Calculated properties

* Cu2Al3 (P-3m1): MACE-MPA-0 (machine-learned potential) average volume per atom 14.8 Å3/atom
* Sr2Ca2NiCo3 (No. 6), 2 + 2 superlattice: r2SCAN theoretical band gap 0.00 eV
* CrWB8 (No. 10), 1 + 1 superlattice: PET-OMat-S (machine-learned potential) average volume per atom 8.1 Å3/atom
* YLuH2ClI3 (No. 156), 2 + 2 superlattice: r²SCAN+D3(BJ) hole effective mass (harmonic mean over directions) 1.618 mₑ
* ZrSnS2Te2 (Cm): rVV10 density of electronic states g(E) within roughly 0.4 eV on either side of the Fermi level 0.355 states/eV per atom
* VWB4 (Pmma), 2 + 2 superlattice: r2SCAN density of electronic states g(E) within roughly 0.4 eV on either side of the Fermi level 0.427 states/eV per atom
* AgHgAlGaO4 (No. 156), 1 + 1 superlattice: PBEsol density of electronic states g(E) within roughly 0.4 eV on either side of the Fermi level 0.299 states/eV per atom
* SmCoGe (No. 129): PBEsol average volume per atom 18.4 Å3/atom
* WC-type zirconium monotelluride: r2SCAN density of electronic states g(E) within roughly 0.4 eV on either side of the Fermi level 0.233 states/eV per atom
* Pt3Au (No. 221): RPA@r²SCAN formation energy per atom 0.04 eV per atom
* MgNbFeCo (P4/mmm), 2 + 2 superlattice: HSE03 density of electronic states g(E) within roughly 0.4 eV on either side of the Fermi level 0.193 states/eV per atom
* Cd2OTe (No. 122): PBEsol average volume per atom 23.1 Å3/atom
* ordered Cd0.5Hg0.5Se (No. 166): PBEsol density of electronic states g(E) within roughly 0.4 eV on either side of the Fermi level 0.393 states/eV per atom
* VWIr4 (No. 10), 1 + 1 superlattice: r2SCAN average bond length from W to its 12 closest atoms 2.734 angstrom, average bond length from V to its 12 closest atoms 2.693 angstrom
* Ta3Ga (Cmcm): PET-OMAD-S (machine-learned potential) average volume per atom 16.9 Å3/atom
* YPtPdIn (No. 186): PBEsol+DMFT largest paramagnetic-state d-shell local moment at long times 0.000 μB, largest instantaneous d-shell magnetic moment 0.707 μB, effective mass enhancement 1.003
* HfSnPb (No. 38), 1 + 1 superlattice: PBEsol density of electronic states g(E) within roughly 0.4 eV on either side of the Fermi level 0.422 states/eV per atom
* ordered ZnS0.5Se0.25Te0.25 (No. 115): r2SCAN (remark: doubtful) hole effective mass (harmonic mean over directions) 0.539 mₑ
* TiGaRuIr (No. 166), 4 + 4 superlattice: PBEsol average volume per atom 13.9 Å3/atom
* NbMoAs2 (No. 7), 2 + 2 superlattice: PET-MAD-S 1.6 (machine-learned potential) G_VRH 93.89 GPa, VRH-averaged elastic modulus E 235.8 GPa, Voigt-Reuss-Hill Poisson ratio ν_VRH 0.256, polycrystalline longitudinal sound velocity 5.856 km/s, aggregate shear-wave velocity V_S 3.355 km/s, elastic-constant Debye temperature T_D 432.8 K
* ordered AmOBr0.5Cl0.5 (No. 11), 2 + 2 superlattice: TM (remark: doubtful) density of electronic states g(E) within roughly 0.4 eV on either side of the Fermi level 1.513 states/eV per atom, largest atomic spin magnetic moment 5.922 μB
* LiAgP2 (No. 9): MACE-MPA-0 (machine-learned potential) (remark: doubtful) formation energy per atom -0.21 eV per atom
* Pt2Mg3Ag3 (No. 166), 1 + 1 superlattice: r2SCAN crystal density 9.774 g/cm³, nearest-neighbor distance averaged over all atoms 2.833 angstrom, lattice parameter a 5.816 angstrom, lattice parameter c 13.69 angstrom, average bond length from Ag to its 12 closest atoms 2.870 angstrom, average bond length from Mg to its 12 closest atoms 2.870 angstrom
* AgCuIn2 (P-6m2): r2SCAN formation energy per atom 0.09 eV per atom
* ordered Ba0.5Ca0.5Si2 (No. 191), 1 + 1 superlattice: HSE06 density of electronic states g(E) within roughly 0.4 eV on either side of the Fermi level 0.396 states/eV per atom
* ordered InTe0.5Se0.5 (No. 160): PET-OMat-S (machine-learned potential) incompressibility 35 GPa
* IrCo3 (No. 44): PBEsol formation energy per atom 0.02 eV per atom
* CaYPd4Si2P2 (P4mm), 1 + 1 superlattice: HSE06 theoretical band gap 0.00 eV
* FeReAu2Ga4 (No. 25), 1 + 1 superlattice: PET-OMat-S (machine-learned potential) incompressibility 127 GPa
* L12 TiAl3 (Pm-3m): rev-vdW-DF2 density of electronic states g(E) within roughly 0.4 eV on either side of the Fermi level 0.568 states/eV per atom
* Ti4CoCuAl4 (No. 99), 2 + 2 superlattice: MACE-MPA-0 (machine-learned potential) incompressibility 135 GPa
* CaPb2Se3 (No. 71): r2SCAN formation energy per atom -1.22 eV per atom